DFT results

When the reaction HexSH → C6H13S* + H* (by S-H scission, with the H going to the surface's N; HexSH = hexanethiol) on clean TiN(100) (cell footprint 1.16 nm², gas pressure set to 10 Pa) is calculated with transition-state theory on r²SCAN+rVV10 (remark: this method missed its lab check on sticking probabilities; crowded by its periodic images), the log10 of the prefactor of the reaction from the adsorbed state in s⁻¹ (250 °C) is 12.8 and the log10 of the rate constant of the reaction from the adsorbed state in s⁻¹ (250 °C) is 11.2.
When the reaction O-[C5H13O2Si]* + MoO2Cl2 → O-MoOCl2(O[C5H13O2Si])* at a full inhibitor layer of trimethoxy(propyl)silane (bound by Si(nPr)(OMe)3 + H* → SiC5H13O2* + CH4O; 2.8 per nm²), less one molecule per cell, on amorphous SiO₂ surface with an OH density of 4.1 nm⁻² (cell footprint 1.45 nm², gas pressure set to 10 Pa) is calculated with transition-state theory on r²SCAN+rVV10 (remark: not checked against measurements; from a constrained structure, not a true saddle; one patch of a glass that a learned potential made; the slab has a lower form; the true top may be higher; with estimated vibrations), the log10 of the prefactor of the reaction from the adsorbed state in s⁻¹ (400 °C) is 13.2 and the log10 of the rate constant of the reaction from the adsorbed state in s⁻¹ (400 °C) is 3.2.
We ran transition-state theory on r²SCAN+rVV10 on the reaction Ru(tmm)(CO)3 → Ru(tmm)(CO)2* + CO (Ru(tmm)(CO)3 = tricarbonyl(trimethylenemethane)ruthenium) at a full inhibitor layer of 1,2,4-triazole (bound by triazole + NH2* → C2H2N3* + NH3; 3.4 per nm²) on a-Si₃N₄ surface bearing 4.3 NH₂ groups and 4.3 NH groups per nm² (cell footprint 1.16 nm², gas pressure set to 10 Pa) (remark: not checked against measurements; a higher saddle may lie on the way; its edge-sharing tetrahedra may be unusually reactive; one patch of a glass that a learned potential made; the slab has a lower form; with estimated vibrations) and found that its log10 of the prefactor of the reaction from the adsorbed state in s⁻¹ (250 °C) is 13.5.
When the reaction [C5H7O2]* + Mo(NMe2)4 → NMe2* + [C5H7O2]Mo(NMe2)3* (Mo(NMe2)4 = tetrakis(dimethylamido)molybdenum) at a full inhibitor layer of acetylacetone (enol) (bound by Hacac → C5H7O2* + ½ H2; 2.7 per nm²), less one molecule per cell, on clean W(110) (cell footprint 1.48 nm², gas pressure set to 10 Pa) is calculated with transition-state theory on r²SCAN+rVV10 (remark: not checked against measurements; from a constrained structure, not a true saddle; with estimated vibrations), the log10 of the prefactor of the reaction from the adsorbed state in s⁻¹ (250 °C) is 8.6 and the log10 of the rate constant of the reaction from the adsorbed state in s⁻¹ (250 °C) is -15.2.
We ran transition-state theory on r²SCAN+rVV10 on the reaction Hf(NMe2)4 → C8H23HfN4* + H* (by C-H scission; Hf(NMe2)4 = tetrakis(dimethylamido)hafnium) at a full inhibitor layer of hexamethyldisilazane (bound by SiMe3(NHSiMe3) → Si2C6H18N* + ½ H2; 1.9 per nm²) on bare Ru(0001) (1.57 nm² cell, gas at 10 Pa) (remark: not checked against measurements; other bonds change too; with estimated vibrations) and found that its log10 of the prefactor of the reaction from the adsorbed state in s⁻¹ (250 °C) is 8.6 and its log10 of the rate constant of the reaction from the adsorbed state in s⁻¹ (250 °C) is 4.8.